Simulation summary

Task: estimate the r²SCAN result for CoGa3 [P42/mnm].
Answer: exothermicity of reaction with solid S 1.42 eV per S atom and first-step sulfur uptake by weight of starting material 12.0 %

Task: estimate the r2SCAN+rVV10 result for 1T-nickel ditelluride.
Answer: exothermicity of reaction with solid S 0.33 eV per S atom